First-principles data

surface obtained by adsorbing 4.6 HCl per nm² on the bare (111) face of bixbyite-structured Y2O3, surface unit cell of 1.94 nm²
functional: r²SCAN+rVV10
remark: a rebuilt layer, which a real surface needn't reach; from a provisional projection
mean ICOHP of the intact back bonds to Y before the modification (surface O bonded to 1 H of the added atoms): -4.39 eV
mean ICOHP of the intact back bonds to Y after the modification (surface O bonded to 1 H of the added atoms): -2.75 eV